With HSE06, we obtain for interstitial Ir in α-Al2O3 (R-3c) (charge 0, spin 1/2, about C1 symmetry, nucleus: Al with 4 O at 1.76 to 2.01 Å and 1 Ir at 2.18 Å, 2.18 Å from the atom with the most spin) (remark: this charge is never the stable one; the isotropic part lacks core polarization) an isotropic ²⁷Al HFCC of -56.4 MHz and a ²⁷Al anisotropic hyperfine constant b (A∥ = a + 2b) of -0.81 MHz.
Calculations on S on N's site next to Sc on Al's site in wurtzite AlN (P63mc) (charge 0, spin 1/2, about Cs symmetry, nucleus: Al with 3 N at 1.85 to 1.87 Å and 1 S at 2.19 Å, 3.71 Å from the atom with the most spin, mean of 2 alike) with HSE06 (remark: rough, as it's sensitive to the k-mesh; the isotropic part lacks core polarization) yield an isotropic ²⁷Al HFCC of 9.05 MHz and a ²⁷Al anisotropic hyperfine constant b (A∥ = a + 2b) of 1.11 MHz.